[GLLB-SC] Ag2ZnF4 (I4/mmm): electron band mass = 0.48 m0
[rev-vdW-DF2] Ti₃S₄SeTe (#156): DOS within ~0.2 eV of EF = 0.347 states/eV per atom
[rMS-RPBEl] Pb₂Hf₂C (#166): E_f = -0.47 eV/atom
[HSE06+D3] C₆H₆Se₄ (#4), under 1 GPa pressure: maximum distance from H to its first-shell neighbors = 1.097 Å, change in cell volume = -9.078 %
[r²SCAN] WPb₃O₆ (#225): density = 9.390 g/cm^3, mean nearest-neighbour distance = 2.191 Å, a = 8.607 Å, mean first-shell distance ⟨R⟩ for the Pb site = 2.919 Å
[GGA-PBEsol] SiGe5N8 (Pm), +5.4% shear strain between [001] and [010] (remark: doubtful: two programs disagree under PBEsol): mh* (harmonic average over directions) = 8.636 m0
[HSEsol] Fe6Ga2N (P4/mmm): highest spin magnetic moment among all atomic sites = 2.813 Bohr magnetons
[GGA-PBEsol] MoVNb₂Ta₈ (#139): volume = 17.1 Å^3/atom